r²SCAN+rVV10 predicts that NbWMoReS8 in Pmm2 has an average distance from Nb to its 6 nearest neighbors of 2.447 angstrom.
PBEsol gives Sc2TaNbO8 in C222 an average distance from Nb to its 6 nearest neighbors of 1.980 angstrom.
PBEsol gives TaNb2VP4 in Cm an average distance from Nb to its 6 nearest neighbors of 2.505 angstrom and an average distance from V to its 6 nearest neighbors of 2.422 angstrom.
PBEsol predicts that LaScNb2O8 in Cm has an average distance from Nb to its 6 nearest neighbors of 1.991 angstrom.
PBEsol gives Ti4Nb2C3N3 in Pm an average distance from Nb to its 6 nearest neighbors of 2.185 angstrom.
PBE+D3(BJ) gives Nb2W2S7Se in Pm an average distance from Nb to its 6 nearest neighbors of 2.470 angstrom.